Simulation summary

An O atom (bonded to 1 Ga and 2 Zn at 1.81 to 1.95 Å) in amorphous InGaZnO4 of low density (5.53 g/cm³) (defect-free, quenched sample 7) was studied in r2SCAN with semicore states (remark: such values missed their lab check; a learned potential made the glass), where its oxygen-17 quadrupolar coupling C_Q equals 3.41 MHz.